Q: What does DFT (r2SCAN) give for FeB-type titanium monosilicide (-0.8% axial strain in the [010] direction)?
A: The atomic volume is 15 Å3/atom.

Q: What does PBE+D3(BJ) give for hexagonal S1 Se1 Ta1 (P-6m2)?
A: The atomic volume is 20 Å3/atom.

Q: What does rigid-ion Morse (force field) give for monoclinic Ge1 O6 Si2 (C2) (+1.5% biaxial strain parallel to (001))?
A: The atomic volume is 14 Å3/atom.

Q: What does DFT (PBE) give for rhombohedral Mg1 Zn1 (R-3m)?
A: The atomic volume is 19 Å3/atom.